| Formula | Symmetry | Functional | Computed band gap [eV] |
|---|---|---|---|
| RbNaCeBr6 | #163 | HSE06 hybrid DFT | 2.69 |
| Rb2Tl2ZnF6 | #12 | HSE06 hybrid DFT | 4.70 |
| FeCrV4O12 | C2 | r2SCAN+U | 1.15 |
| Sc8NiGa3 | #186 | r2SCAN meta-GGA | 0.00 |
| SrBi7Ti6O24 | P1 | HSE06 hybrid DFT | 0.81 |
| Sr2AuAs | #166 | HSE06 hybrid DFT | 0.49 |
| α-gallium orthoarsenate | - | GW (G₀W₀@r2SCAN) | 6.64 |
| MnFeSe2 | #115 | r2SCAN+rVV10 | 0.50 |
| Fe6OF11 | #38 | HSE06 hybrid DFT | 1.27 |
| CsTlCoBr4 | P21/m | HSE06 hybrid DFT | 3.65 |
| H2Te2S4 | #1 | HSE06 hybrid DFT | 1.97 |
| AgAuTe2 | #71 | HSE06 hybrid DFT | 0.00 |